GGA-PBEsol predicts that tungsten replacing molybdenum at the pure screw (1/2)⟨111⟩ dislocation in Mo in No. 229 (Burgers vector 1/2⟨111⟩, line along ⟨111⟩, one defect per 8.1 Å of line) has a nearest-neighbor distance of W at the dislocation core of 2.67 angstrom, a Löwdin Q(W), core site of 0.13 e, a distance from the dislocation core center to the most stable site of 10.4 angstrom and an excess Voronoi cell volume at its preferred segregation site in the solute-free core of -0.2 %.
LAK on r²SCAN geometries predicts that an In atom (bonded to 5 O; to 6 O without the defect; 3.61 Å from the defect) at an O vacancy holding one H (charge -1; as H on metal; the missing O was bonded to 1 In and 3 Zn; nearest metals Zn at 1.5 Å, Zn at 2.0 Å, Zn at 2.1 Å, In at 2.1 Å and In at 3.5 Å) in indium zinc oxide (amorphous, 1 In per 3 Zn) (remark: such values missed their lab check, which had only other elements; a learned potential made the glass; it may ionize in a larger cell; metals trap two of the electrons, and in HSE06 such forms are almost never as stable as charge +1) has a ¹¹⁵In quadrupolar coupling constant C_Q of 284 MHz.
r²SCAN+rVV10 predicts that initially bare Ge(100), with buckled dimers (p(2×2)), after adsorbing 1.6 HBr per nm² (1.28 nm² cell) (remark: from a provisional projection) has a mean ICOHP per Br–Ge bond, added Br with 1 Ge neighbours of -5.60 eV and an ICOBI-derived mean bond order of Br–Ge bonds formed by added Br having 1 Ge in the first coordination shell of 0.89.
HSE gives MoAs2 in C2/m (r2SCAN structure, axes b < c < a) a mean Fermi velocity vF of 4.72 ×10⁵ m/s.
optB88-vdW//rev-vdW-DF2 predicts that cyclo[C(CHCH3)CCHCHCH] adsorbed on Ni/Si-terminated NiSi(111) (remark: the same calculation in rev-vdW-DF2 missed its lab check) has a formation energy w.r.t. CH4(g) + H2(g) of 6.23 eV.
RPBE gives an interstitial fluorine atom at the commensurate interface between tetragonal MoSi2(110) and the Ta-terminated (0001) surface of WC-type TaN (one solute atom per 0.71 nm², matched at 4:9 surface cells, rotated by 0.1°, TaN strained by 2.8% and 2.5%) (remark: the same calculation in r2SCAN missed its lab check; an idealized interface, with no sites tried inside the TaN; the conductor would break within itself first) a free-surface minus interface segregation energy per solute atom (Rice-Wang, negative = embrittling), with the solute on the MoSi2 fracture surface of -2.62 eV.
GGA-PBEsol gives perovskite SrTiO3 with 4 Sr replaced by Ba in a supercell of 8 formula units (one quasi-random cell, (001) film at 0% biaxial strain, space group Cc, pseudocubic axes a ≤ b) (remark: not checked against measurements; for one orientation of the dopants; omits the quantum motion that keeps real SrTiO3 non-polar; includes local shifts around the defects) an average a-axis polar displacement of titanium atoms of 0.075 angstrom, an average b-axis polar displacement of titanium atoms of 0.075 angstrom and an avg. Ti polar shift ∥ c of 0.080 angstrom.
r²SCAN+rVV10 predicts that tricarbonyl(trimethylenemethane)ruthenium adsorbed on a full inhibitor layer of trimethoxy(propyl)silane (bound by Si(nPr)(OMe)3 + H* → SiC5H13O2* + CH4O; 2.5 per nm²) on amorphous HfO2 with 6.7 OH/nm² (1.19 nm² cell) (remark: one patch of a glass that a learned potential made) has a nearest-neighbor distance from the molecule's H to inhibitor O of 2.36 angstrom, a Ru height of the precursor above the pristine layer's top heavy atom of 1.5 angstrom and an adsorbate net charge from Bader analysis of -0.01 e.
rev-vdW-DF2//r²SCAN+rVV10 predicts that the reaction Cl* + H* → HCl(g) (recombinative desorption) at the two atoms of one dimer (Ge-Cl and Ge-H) on otherwise H-covered Si0.5Ge0.5(001)-2×1, strained to the lattice of Si (−2.0%) (2.36 nm² cell) (remark: r2SCAN+rVV10 missed its lab check on barriers; one random arrangement of the alloy) has an activation energy of 1.53 eV, a reverse barrier from the adsorbed products of 0.05 eV and an overall energy barrier including desorption (largest rise from any state to a later one) of 1.72 eV.
optB88-vdW//r²SCAN+rVV10 predicts that the reaction Hf(NMe2)4 → C8H23HfN4* + H* (by C-H scission; Hf(NMe2)4 = tetrakis(dimethylamido)hafnium) on bare Pt(111) (1.07 nm² cell) (remark: not checked against measurements; its electronic state is in doubt) has a reaction energy to the adsorbed products, relative to the separated reactants of -3.35 eV.
scalar-relativistic ωB97M-V predicts that a single gas-phase pair of neutral K and In atoms (lowest electronic state found, head-on collision, by centre-of-mass energy) (remark: not checked against measurements) has a r_min(E = 1000 eV) of 0.595 angstrom and a r_min(E = 3000 eV) of 0.4029 angstrom.
r²SCAN on PBEsol geometries predicts that random vacancies on the Si sublattice of Si2W in No. 139 (3.2 per 100 lattice sites, or 5% of the Si sites) has a rough proportion of the projected density of states (PDOS) at the Fermi energy due to tungsten of 93 % and a rough proportion of the projected density of states (PDOS) at the Fermi energy due to silicon of 7 %.
ωB97M-V//r²SCAN+rVV10 gives SiH2(NHtBu)2 adsorbed on Si(100)-(2×1), with one H on each dimer atom (coverage 0.42 per nm², intact) (remark: not checked against measurements) an electronic adsorption energy ΔE_ads, exothermic negative of -0.64 eV.
GGA-PBEsol predicts that germanium-doped tetragonal-phase ZrO2 (P42/nmc), doping level 6.25% of cation sites (clamped to the polar phase's (111) plane at -3% biaxial strain, in its own lowest orientation, one quasi-random Zr30Ge2O64 cell) (remark: the same calculation in r2SCAN+rVV10 missed its lab check; the tetragonal cell is distorted, and is tetragonal only on average) has an energy relative to the antipolar Pbca film of -55.8 meV per formula unit.
r²SCAN+rVV10 gives N on Te's site beside a vacancy of Te in the same plane in free-standing monolayer 2H-MoTe2 (remark: not checked against measurements) an E^f[D^0] with N2 gas and solid Te as reservoirs of 3.27 eV.
r²SCAN on HSE06 geometries gives a fluorine–nitrogen defect pair (F_O–N_O) in GaInO4Zn in No. 10 (Ga and Zn ordered in rows, charge +1, spin 1/2, on the O site with 2 Ga and 2 Zn at a mean 2.03 Å and the O site with 3 In and 1 Zn at a mean 2.12 Å, about Cs symmetry, nucleus: Zn with 3 O at 1.94 to 2.15 Å, 1 N at 1.95 Å and 1 F at 2.20 Å, 1.95 Å from the atom with the most spin) a ⁶⁷Zn electric quadrupole coupling e²qQ/h of 28.6 MHz and an atomic spin population (Voronoi partitioning) of 0.006 electrons.